Simulation summary

## Si(100)(2×1)-H, one H atop each dimer atom, etch step H2O2(g) → H2O (near the surface, with no covalent bond to it) + O (on its neighbour Si and the site's own Si), with the surface's Si-Si (the named bond) parted (the first reaction of H2O2 near the Si-Si back bond of (*Si)SiF3; once the site has reacted with 2 HF), 1.18 nm² slab cell
transition-state theory on HSE06-D3(BJ)//r2SCAN+rVV10 with a CCSD(T) cluster correction results
remark: r2SCAN+rVV10 missed its lab check on barriers; another bond may react more easily
log10 of the pseudo-first-order rate constant in s⁻¹ per free site, from the gas at 1 Torr and 25 °C: -9.1
log10 of the pseudo-first-order rate constant in s⁻¹ per free site, from the gas at 1 Torr and 250 °C: -4.5
log10 of the pseudo-first-order rate constant in s⁻¹ per free site, from the gas at 1 Torr and 600 °C: -1.9
log10 of the rate constant (s⁻¹) from the adsorbed state at 25 °C: -3.1
log10 of the rate constant (s⁻¹) from the adsorbed state at 250 °C: 3.2
log10 of the rate constant (s⁻¹) from the adsorbed state at 600 °C: 6.6

## α-cristobalite SiO2(101) with 4.9 single silanols per nm², reaction O-SiMe3* + O → O-SiMe2(CH2)* + OH (hydrogen abstraction by a radical; following O-H* + SiMe3(NMe2) → O-SiMe3* + HNMe2; the grafted Si is bonded to one O of the surface), 1.63 nm² cell
transition-state theory on HSE06-D3(BJ)//r2SCAN+rVV10 results
remark: not checked against measurements
lg(r/s⁻¹) per free surface site, gas → TS, 1 Torr, 100 °C: 4.3
lg(r/s⁻¹) per free surface site, gas → TS, 1 Torr, 200 °C: 4.4
lg(r/s⁻¹) per free surface site, gas → TS, 1 Torr, 300 °C: 4.6
lg(r/s⁻¹) per free surface site, gas → TS, 1 Torr, 400 °C: 4.6